Calculated properties

Mo₆CaSe₈ (R3̄), point defect P_Se (next to 1 Ca and 3 Mo), 1 out of 16
functional: PET-MAD-S 1.6 (machine-learned potential)
energy of substitution: 1.01 eV

Ga₂InY₅ (Fmmm), point defect Tl_In, 1 out of 4
functional: r²SCAN
energy of substitution: 0.19 eV